Computed values

Q: What does r2SCAN meta-GGA give for a Ga atom (bonded to 4 O; 3.67 Å from the defect) at an O vacancy (charge 0; the missing O was bonded to 1 In and 3 Zn; nearest metals Zn at 1.6 Å, Zn at 1.8 Å, In at 1.9 Å, Zn at 2.5 Å and Ga at 3.3 Å) in glassy InGaZnO4 (remark: such values missed their lab check; a learned potential made the glass)?
A: The ⁷¹Ga quadrupolar coupling constant C_Q is 12.8 MHz and the asymmetry parameter of the nuclear quadrupole interaction is 0.25.

Q: What does LAK on r2SCAN geometries give for a Ga atom (bonded to 4 O; 2.57 Å from the defect) at interstitial H (charge -1; as H on metal; nearest metals Ga at 1.6 Å, Ga at 2.4 Å, Ga at 2.6 Å, Ga at 2.9 Å and Ga at 2.9 Å) in glassy Ga2O3 (remark: such values missed their lab check; a learned potential made the glass; the structure isn't a minimum in HSE06; usually not the lowest form at this charge)?
A: The ⁷¹Ga quadrupolar coupling constant C_Q is 21.5 MHz.